crystal, case, theory, remark, transition-state energy (relative to the separated reactants) [eV], activation barrier (from the adsorbed state) [eV], reaction energy (from the separated reactants to the adsorbed products) [eV], reaction energy (from the separated reactants to the separated products) [eV]
amorphous SiO₂ film surface with an areal OH density of 4.1/nm², "reaction O-[C6H15Si]* + MoCl5 → O-MoCl4* + [C6H15Si]Cl at a full inhibitor layer of (tert-butyl)(dimethylamino)dimethylsilane (bound by SiMe2(tBu)(NMe2) + H* → SiC6H15* + C2H7N; 2.1 per nm²), less one molecule per cell,, surface cell area 1.45 nm²", r²SCAN+rVV10, not checked against measurements; one patch of a glass that a learned potential made; the slab has a lower form, 1.08, 1.86, -0.46, 0.25